DFT results

## Rh3In [P6_3/mmc, no. 194]
HSE06 results
formation energy: -0.29 eV/atom

## HfTaTi2N4 [Cmmm, no. 65]
optB88-vdW results
remark: doubtful: it includes the strain energy of another functional's geometry
formation energy: -1.81 eV/atom

## GdSnN [P4/nmm, no. 129]
MACE-MPA-0 (machine-learned potential) results
formation energy: -0.80 eV/atom

## NaLaIn2Br6 [R3]
LAK results
remark: doubtful: it includes the strain energy of another functional's geometry
formation energy: -1.78 eV/atom

## Mg2Cd4S5Se [Pmm2, no. 25]
MACE-MPA-0 (machine-learned potential) results
formation energy: -0.78 eV/atom

## KGaSiS4 [I-4, no. 82]
HSE06 results
formation energy: -0.97 eV/atom

## KRbNa2S2 [P4mm, no. 99]
PET-OMAD-S+D3(BJ) (machine-learned potential) results
formation energy: -1.23 eV/atom

## Na4ZnP2 [R-3m]
SCAN results
remark: doubtful: it includes the strain energy of another functional's geometry
formation energy: -0.50 eV/atom